Calculated properties

crystal, symmetry, method, result
B2PN, "I-42d, No. 122", GFN1-xTB (tight binding), hole mass (harmonic mean over directions) 1.415 m_e; shear modulus (Hill average) 205.2 GPa; Young's modulus (Hill average) 480.5 GPa; elastic constant C11 462.4 GPa; elastic constant C12 133.1 GPa
BaNbBiO6, "P312, No. 149", PBEsol+U, hole mass (harmonic mean over directions) 2.130 m_e